DFT results

We ran HSE on SrTeO3 (strontium tellurite) [P2_1/c] and found that its calculated energy band gap is 4.99 eV. When Pb(OH)2·H2O [P4bm] is calculated with r2SCAN+rVV10, the ρ_calc is 5.83 g/cc and the cohesive energy per atom is 3.65 eV/atom.